Simulation summary

- amorphous InGaZnO4 (cooled at 270 K/ps), O atom (bonded to 2 Ga and 1 Zn; 2.86 Å from the defect) at an O vacancy holding one H (charge +1; as H on metal; the missing O was bonded to 2 In and 2 Zn; nearest metals Zn at 1.8 Å, Zn at 1.8 Å, In at 2.6 Å, In at 2.7 Å and Ga at 2.8 Å): DFT (r2SCAN) (remark: such values missed their lab check; a learned potential made the glass) NQCC C_Q for ¹⁷O 4.64 MHz, electric field gradient asymmetry parameter 0.30